Computed values

## reaction SiH$_{3}$I(g) + SiH$_{4}$(g) → Si$_{2}$H$_{6}$(g) + HI(g)
transition-state theory with Eckart tunneling on ωB97M-V//ωB97X-D3(BJ) results
remark: not checked against measurements
base-10 logarithm of the limiting high-pressure rate constant k$_{∞}$ in cm³ molecule⁻¹ s⁻¹ at 100 °C: -43.2
base-10 logarithm of the limiting high-pressure rate constant k$_{∞}$ in cm³ molecule⁻¹ s⁻¹ at 200 °C: -36.6
base-10 logarithm of the limiting high-pressure rate constant k$_{∞}$ in cm³ molecule⁻¹ s⁻¹ at 300 °C: -32.2
base-10 logarithm of the limiting high-pressure rate constant k$_{∞}$ in cm³ molecule⁻¹ s⁻¹ at 400 °C: -29.1

## one Bi atom on free-standing monolayer h-BN with a six-atom hole (one ring) whose 6 rim atoms each carry one H
r2SCAN+rVV10 results
remark: this method missed its lab check
E$_{bind}$ at the most favourable binding site, free-atom reference, positive when bound: 0.22 eV
energy at the top of the pass-through barrier, relative to the atom far from the sheet: 1.90 eV
E$_{f}$ at the lowest-energy site (μ_Bi = bulk Bi): 2.32 eV
formation energy of the pass-through transition state, referenced to bulk Bi: 4.44 eV
energy at the most stable site relative to an adatom on the pristine sheet: -0.05 eV
energy of the penetration transition state referenced to the adatom on the pristine sheet: 2.07 eV